Calculated properties

| Formula | Space group | System | Functional | Remark | Result | experiment |
|---|---|---|---|---|---|---|
| La3YSc4Sb4 | I4mm | - | rSCAN | - | N(E) within ~0.4 eV of E_F 0.987 states/eV per atom | - |
| triclinic In₂AlGaTe₄ | P1 | - | r2SCAN meta-GGA | - | hole effective mass m_h* harmonically averaged over directions 0.349 m_e; G_Hill 11.05 GPa; VRH Young's modulus 27.02 GPa; Poisson's ratio (Voigt–Reuss–Hill average) 0.223; longitudinal wave speed c_L in a polycrystal 2.414 km s⁻¹ | - |
| fluorite-type CoSi₂ | - | - | r2SCAN meta-GGA | - | N(E) within ~0.2 eV of E_F 0.325 states/eV per atom; average Fermi velocity 7.856 10⁵ m/s | - |
| trigonal TiMoS₃Se | P3m1 | uniaxial [112̄0] strain of +2.25%, laterally clamped | r2SCAN+D3(BJ) | - | N(E) within ~0.2 eV of E_F 0.374 states/eV per atom; strain energy per atom 5.314 meV per atom; σ (uniaxial, tension positive) 3.844 GPa | - |
| cubic ScZrRuRh | F4̄3m | - | DFT-LDA | - | N(E) within ~0.2 eV of E_F 0.359 states/eV per atom; average Fermi velocity 4.131 10⁵ m/s; G_Hill 70.85 GPa; VRH Young's modulus 188.8 GPa; C11 293.5 GPa; C12 134.3 GPa | - |
| rhombohedral ZnSiN₂ | R3m | -0.5% equibiaxial strain in (101̄0) | rev-vdW-DF2 | - | strain energy per atom 0.601 meV per atom; average in-plane stress (tensile positive) -1.761 GPa | - |
| cubic ordered Sc₀.₂₅In₀.₇₅N | P4̄3m | - | HSE06 hybrid DFT | - | volume per atom 15.2 Å3/atom | - |
| hexagonal Ru₅Pt | P6̄m2 | - | DFT (PBEsol) | - | volume per atom 13.6 Å3/atom | - |
| W2Nb2GeSi7 | P4mm | - | DFT (PBEsol) | - | C33 459.7 GPa; C44 201.1 GPa; Poisson's ratio (Voigt–Reuss–Hill average) 0.180; longitudinal wave speed c_L in a polycrystal 7.212 km s⁻¹; aggregate shear-wave velocity V_S 4.507 km s⁻¹; Debye temperature from elastic constants 612.2 K | - |
| orthorhombic Au₃SF₂ | Immm | +0.8% uniaxial deformation along [100] | rVV10 | - | calculated bandgap energy 0.00 eV | - |
| tetragonal TiV₅Sb₂ | P4̄m2 | - | optB86b-vdW | - | volume per atom 15.2 Å3/atom | - |
| rhombohedral HfInSeS | R3m | - | optB88-vdW | - | N(E) within ~0.2 eV of E_F 0.457 states/eV per atom; average Fermi velocity 4.901 10⁵ m/s | - |
| hexagonal CdScAu₂Si₂ | P6̄m2 | - | r2SCAN meta-GGA | - | volume per atom 18.1 Å3/atom | - |
| rhombohedral KAsF₆ | R3̄ | - | DFT (PBEsol) | - | calculated bandgap energy 5.24 eV | - |
| ilmenite-type CaPbO₃ | - | - | MACE-MPA-0+D3(BJ) (machine-learned potential) | - | lowest optical phonon frequency at Γ (imaginary shown as negative) 93.88 cm-1 | - |
| tetragonal ordered In₀.₂₅Al₀.₇₅Sb | I4̄2m | - | rSCAN | doubtful: it includes the strain energy of another functional's geometry | E_form -0.28 eV/atom | - |
| tetragonal Rb₂NiO₂ | I4/mmm | - | r2SCAN50 | - | largest single-site spin moment (m_max) 1.686 μB | - |
| MgHgSn2As4 | I-4 | - | DFT (PBEsol) | doubtful | κ_ph ∥ c at 300 K 2.048 W/mK | - |
| tetragonal MnGaGe | P4/nmm | - | optB88-vdW | - | N(E) within ~0.2 eV of E_F 0.699 states/eV per atom; degree of spin polarisation around E_F -37.88 %; largest single-site spin moment (m_max) 1.868 μB | ordered moment = 1.66 μB (Cu2Sb type, for Mn, M(I) site) |
| trigonal AuB | P3̄m1 | - | DFT (PBEsol) | without LO-TO splitting | highest phonon wavenumber at q = 0 (without LO–TO splitting) 697 cm-1 | - |
| rhombohedral Al₇P₂As₃Sb₂ | R3m | - | DFT (PBEsol) | doubtful | static ε_r 12.0 | - |
| D022 MoNi₃ | I4/mmm | - | r2SCAN meta-GGA | - | E_form -0.03 eV/atom | - |
| tetragonal HfGaSe | P4/nmm | - | DFT (PBEsol) | - | bulk elastic modulus 118 GPa | - |
| trigonal Ti₃WC₂As₂ | P3m1 | - | rSCAN | doubtful: it includes the strain energy of another functional's geometry | E_form -0.85 eV/atom | - |
| cubic Sr₂AlNbO₆ | Fm3̄m | +2% equibiaxial strain in (111) | r2SCAN meta-GGA | - | strain energy per atom 10.99 meV per atom; average in-plane stress (tensile positive) 7.534 GPa | - |
| tetragonal CaAl₂Te₄ | P4/nbm | +0.5% equibiaxial strain in (001) | DFT (PBEsol) | - | volume per atom 30.4 Å3/atom | - |
| orthorhombic AlBiO₄ | Cmmm | - | r2SCAN meta-GGA | - | lowest optical phonon frequency at Γ (imaginary shown as negative) 124.6 cm-1 | - |
| Cu3Au-type PtNi₃ | - | - | MEAM (force field) | - | lowest optical phonon frequency at Γ (imaginary shown as negative) 161.1 cm-1 | - |
| trigonal GaAl₂N₂P | P3m1 | uniaxial [112̄0] strain of -2.25%, laterally clamped | r2SCAN meta-GGA | - | N(E) within ~0.2 eV of E_F 0.070 states/eV per atom; direction-averaged ρλ 88.76 10⁻¹⁶ Ω m²; strain energy per atom 5.286 meV per atom; σ (uniaxial, tension positive) -5.569 GPa | - |
| Cd3ZnSe4 | P3m1 | - | r2SCAN meta-GGA | without LO-TO splitting | highest phonon wavenumber at q = 0 (without LO–TO splitting) 221 cm-1 | - |
| tetragonal LuAg₂GaS₄ | I4̄ | - | HSE12s | - | C13 51.94 GPa; C33 75.15 GPa; C44 18.37 GPa; Poisson's ratio (Voigt–Reuss–Hill average) 0.382; longitudinal wave speed c_L in a polycrystal 3.879 km s⁻¹; aggregate shear-wave velocity V_S 1.694 km s⁻¹ | - |
| tetragonal Sr₂GeSiN₄ | I4̄ | - | r2SCAN meta-GGA | - | calculated bandgap energy 4.00 eV | - |